{"compound": "Σ5 (310)[001] symmetric tilt grain boundary in bcc Mo", "system": "stretched perpendicular to the GB plane at 0 K, in-plane lattice parameters fixed, bicrystal of 26 sites, 3.2 Å minimum width, GBs 13 Å apart, energy cutoff of 450 eV, strain measured from the undoped bicrystal length, tension taken as positive", "method": "PBEsol", "normal stress (at 0% strain) [GPa]": -0.4, "normal stress (at 3% strain) [GPa]": 11.2, "normal stress (at 6% strain) [GPa]": 20.4, "normal stress (at 9% strain) [GPa]": 27.4, "normal stress (at 12% strain) [GPa]": 32.6, "normal stress (at 13.5% strain) [GPa]": 34.5}